Computed values

We ran SevenNet-0 (machine-learned potential) on MoTa<sub>5</sub> [P-3m1, No. 164] and found that its formation energy is -0.1 eV/atom. When Ti3Nb3Au2 [R32] is calculated with r2SCAN meta-GGA, the formation energy is -0.3 eV/atom. We ran PET-MAD-S 1.6 (machine-learned potential) on Cd<sub>2</sub>Te<sub>7</sub>Zn<sub>5</sub> [R3m, No. 160] and found that its formation energy is -0.6 eV/atom. We ran r2SCAN meta-GGA on ordered Sn<sub>0.6</sub>Si<sub>0.1</sub>Ge<sub>0.3</sub> [R3m, No. 160] and found that its formation energy is 0.1 eV/atom.